* amorphous In-Ga-Zn oxide (In:Ga:Zn = 3:1:1), O atom (bonded to 2 In, 1 Ga and 1 Zn; 3.86 Å from the defect) at an O vacancy (charge 0; the missing O was bonded to 3 In; nearest metals In at 1.9 Å, In at 1.9 Å, In at 2.0 Å, Ga at 3.5 Å and In at 3.8 Å): HSE06 on r2SCAN geometries (remark: such values missed their lab check; a learned potential made the glass) ¹⁷O quadrupole coupling C_Q (eQV_zz/h) 3.08 MHz
* gaseous [GaCl2(NEt2)]2: PBE0-D3(BJ) μ 0.05 D, ε$_{HOMO}$ -8.15 eV, theoretical HOMO/LUMO gap, ΔE$_H$-L 7.42 eV, ZPVE 757.2 kJ/mol, entropy at 298 K and standard pressure 657 J/(mol K), harmonic frequency of the mode with the highest IR intensity 426 1/cm
* interstitial H at the Σ7 (321)[-111] symmetric tilt grain boundary in CsCl-type NiAl, one solute atom per 0.92 nm²: DFT-r2SCAN (remark: not checked against measurements) Rice-Wang change in work of separation per solute atom, solute at its most stable site on either fracture surface (negative if embrittling) -0.74 eV, solute-induced change in work of separation, with the solute at its most stable site on either fracture surface -0.13 J/m^2, segregation energy at the free surface for the solute in its preferred site on either fracture surface, zero at an interstitial site in bulk NiAl (negative = segregates) -1.28 eV
* Σ19 (116)[1-10] symmetric tilt grain boundary in diamond-cubic Si: DFT-PBEsol (remark: not checked against measurements; a lower structure may exist; may depend on the cell's size) GBE (grain boundary energy) 0.797 J/m^2
* Ti(CH$_3$)Cl$_3$(a) → Ti(CH$_2$)Cl$_3$(a) + H(a) on TiN(100)-N/Ti: harmonic transition-state theory on optB88-vdW//rev-vdW-DF2 (remark: the same calculation in rev-vdW-DF2 missed its lab check on barriers) decadic logarithm of the forward rate coefficient in s⁻¹ at 200 °C -1.6, decadic logarithm of the forward rate coefficient in s⁻¹ at 300 °C 0.9, decadic logarithm of the forward rate coefficient in s⁻¹ at 400 °C 2.6, log10 of the reverse rate constant in s⁻¹ at 300 °C, per site at unit coverages 8.0, reactive sticking coefficient at 300 °C (log10) 0.0
* low-density a-InGaZnO$_4$ (ρ = 5.53 g/cm³), O atom (neighbours Ga at 1.85 Å (which has 4 O), In at 2.07 Å (4 O), In at 2.16 Å (5 O); 2.84 Å from the defect) at an O vacancy (charge +2; the missing O was bonded to 1 In, 1 Ga and 1 Zn; nearest metals Ga at 1.8 Å, Zn at 1.8 Å, In at 2.2 Å, Zn at 2.8 Å and Zn at 3.3 Å): HSE06 on r2SCAN geometries (remark: such values missed their lab check; a learned potential made the glass; the sign means little, as η is near 1) ¹⁷O quadrupole coupling C_Q (eQV_zz/h) -6.27 MHz, EFG asymmetry parameter η 0.98
* α-cristobalite SiO2(101) with 4.9 single silanols per nm², C atom (in C4H12NO3Si; bonded to 3 H and Si) of the adsorbed product of the step O-SiMe2(NMe2)* + O3 → O-SiMe(NMe2)(CH2-OOOH)* (earlier: SiMe2(NMe2)2 binds at O-H and loses NMe2 as HNMe2), coverage 0.61 per nm²: r2SCAN on r2SCAN+rVV10 geometries (remark: the product may have lower forms) Q$_{Bader}$ of C (ground state) -0.78 e, q$_{Bader}$(C) with the core hole (hole charge included) -1.43 e, core-hole-induced increase in the adsorbate's Bader electron count (overestimates CT) 0.08
* ZrSiO$_4$ (zirconium silicate) (No. 141), H–H defect pair (H$_{\mathrm{i}}$–H$_{\mathrm{i}}$), charge 0, atom: O with 1 Si at 1.63 Å and 2 Zr at 2.16 to 2.25 Å, 2.2 Å from the defect: HSE06 ΔSCF on r2SCAN geometries (remark: such values missed their lab check) binding-energy shift of the O 1s photoemission peak from its position in the defect-free material 0.14 eV
* Fd-3m silicon host with aluminum impurities at 3.12% occupancy of the Si site (1.5×10²¹ cm⁻³), periodic array of neutral dopants, at the undoped r2SCAN lattice, no spin-orbit coupling: LAK on r2SCAN geometries (remark: not checked against measurements) E$_F$ depth below E$_V$ (undoped host in the RBA, same hole density p) 0.392 eV, rigid-band DOS at E$_F$ of the host at the same p-type carrier concentration 6.4e+21 per eV per cm³
* vitreous AlN, one Ne atom, at one cell's lowest site, centred 2.34 Å from the nearest atom of the undisturbed glass, closest contact Ne to Al 2.41 Å: r2SCAN on r2SCAN+rVV10 geometries (remark: not checked against measurements; a learned potential made the glass) gas insertion energy E$_{ins}$ (w.r.t. the free gas, negative for binding) 1.30 eV
* gas-phase reaction TiCp2(NEtMe)2 → TiCp2(NEtMe) + NEtMe: r2SCAN-D4//PBE0-D3(BJ) (remark: not checked against measurements) BDE at 298 K 182.3 kJ/mol
* gaseous VI, name: vanadium monoiodide: ωB97X-D3(BJ) net Hirshfeld charge on the V atom 0.29 e, net Hirshfeld charge on the I atom -0.29 e, spin population (Hirshfeld) of the vanadium atom 3.91, spin population (Hirshfeld) of the iodine atom 0.09